Computed values

[r2SCAN] KNiF2Cl2 (P4/mmm): calculated density = 3.099 g/cm^3, average nearest-neighbor distance = 2.214 Å, unit-cell edge length a = 3.808 Å, length of lattice vector c = 7.637 Å, average of the 4 shortest interatomic distances from the Ni site = 1.904 Å